Simulation summary

Crystal	Space group	Case	Functional	Remark	log10 permeability in atoms/(m·s) at 100 °C	log10 permeability in atoms/(m·s) at 400 °C	log10 permeability in atoms/(m·s) at 800 °C
V2N	P-31m	F migration by the interstitial mechanism, in the fastest direction, within the (001) plane, under 1 bar of F2, as if the solution stayed dilute and no compound formed	r2SCAN+rVV10 + harmonic transition-state theory on rescaled r2SCAN geometries and vibrations	not checked against measurements; reaching this path from the most stable site may cost more; beyond the dilute limit, so only a formal value	17.8	17.6	17.6
WN (tungsten mononitride)	#221	oxygen hopping between interstitial positions, at rest O takes a site of N and pushes that atom out, under 1 bar of O2, as if the solution stayed dilute and no compound formed	RPBE + harmonic transition-state theory on rescaled r2SCAN geometries and vibrations	not checked against measurements; the lowest interstitial has a host atom off its site, which may take a high barrier to reach; in the undisturbed crystal it would dissolve less, bind to vacancies much more strongly and perhaps move faster; one hop wasn't confirmed by a DFT saddle, so a barrier may be higher; a lower path may have been missed; reaching this path from the most stable site may cost more; beyond the dilute limit, so only a formal value	-37.1	-12.7	-1.3
W (wolfram)	#223	boron hopping between interstitial positions, under 1 bar each of B2H6 and H2, as if the solution stayed dilute and no compound formed	r2SCAN+rVV10 + harmonic transition-state theory on rescaled r2SCAN geometries and vibrations	the same calculation in r2SCAN missed its lab check on diffusivities	-5.1	9.6	16.5
NiSi (nickel monosilicide)	#62	carbon hopping between interstitial positions, in the fastest direction, along [100], under 1 bar each of CH4 and H2, as if the solution stayed dilute and no compound formed	r2SCAN+rVV10 + harmonic transition-state theory on rescaled r2SCAN geometries and vibrations	not checked against measurements; one hop wasn't confirmed by a DFT saddle, so a barrier may be higher; reaching this path from the most stable site may cost more	-39.7	-9.6	4.6